First-principles data

| Compound | Case | Method | Zero-point correction to the activation barrier (from the adsorbed state) [eV] | Zero-point correction to the transition-state energy (relative to the separated reactants) [eV] | Zero-point correction to the reaction energy (from the separated reactants to the separated products) [eV] |
|---|---|---|---|---|---|
| β-Si3N4(0001) with 6.0 NH2 and 6.0 NH per nm² | reaction N-SiH2Cl* + N → N-SiHCl* + NH (hydrogen abstraction by a radical; following N-H* + SiH2Cl2 → N-SiH2Cl* + HCl; the grafted Si is bonded to one NH of the surface), 1.50 nm² cell | r2SCAN+rVV10 | -0.12 | -0.11 | -0.06 |